KScS2 (potassium scandium sulfide) (R-3m) (element: K) was studied in r²SCAN+rVV10, harmonic, where its r2SCAN+vdW frequency of the lowest optical mode at Γ (imaginary modes shown as negative) equals 123 cm⁻¹, its frequency of the top phonon branch at Γ at the r2SCAN level, ignoring LO-TO splitting equals 340 cm⁻¹, its r2SCAN frequency of the softest cell-doubling mode (imaginary shown as negative) equals 66 cm⁻¹, its softest unstable phonon frequency calculated with the r2SCAN functional (negative, or 0 if there is none) equals 0 cm⁻¹, its ω_max (r2SCAN) equals 380 cm⁻¹ and its mean phonon wavenumber at the r²SCAN level equals 201 cm⁻¹.
Within r²SCAN+rVV10, harmonic, CsBaP (cesium barium phosphide) (P4/nmm) (element: Ba) is found to have a r2SCAN+vdW frequency of the lowest optical mode at Γ (imaginary modes shown as negative) of 26 cm⁻¹, a frequency of the top phonon branch at Γ at the r2SCAN level, ignoring LO-TO splitting of 207 cm⁻¹, a r2SCAN frequency of the softest cell-doubling mode (imaginary shown as negative) of -5 cm⁻¹ and an ω_max (r2SCAN) of 232 cm⁻¹.